First-principles data

When gaseous Cu(acac)(PMe3) (name: (acetylacetonato)(trimethylphosphine)copper) is calculated with ωB97M-V//ωB97X-D3(BJ), the Cu 3d character of the orbital vacated on vertical ionization is 54 %, the O 2p character of the orbital vacated on vertical ionization is 34 %, the C 2p character of the orbital vacated on vertical ionization is 7 % and the rms radius of the orbital vacated by ionization without geometry relaxation is 1.7 Å.